Calculated properties

Crystal & System & Method & Remark & Adsorbate binding energy E_b (more negative = stronger binding) [eV] \\
\hline
CO adsorbate on non-crystalline SiO2 with an areal density of 4.1 OH groups per nm² & undissociated, 0.69 molecules/nm² & RPA+rSE@PBEsol//r2SCAN+rVV10 & the same calculation in CCSD(T)-corrected RPA+rSE missed its lab check; one small patch, and a learned potential made the glass; the surface is metastable, as it has a lower form & -0.30 \\
SiF4 on Si(100)-(2×1) where every dimer carries one OH on one atom and one H on the other, the OH always on the same side of the row & undissociated, 0.85 molecules/nm² & HSE06-D3//r2SCAN+rVV10 & not checked against measurements & -0.39 \\
SiMe2(NMe2)2 adsorbed on amorphous HfO2 with 6.7 OH per nm² & undissociated, 0.84 molecules/nm² & HSE06-D3//r2SCAN+rVV10 & not checked against measurements; one small patch, and a learned potential made the glass & -1.34 \\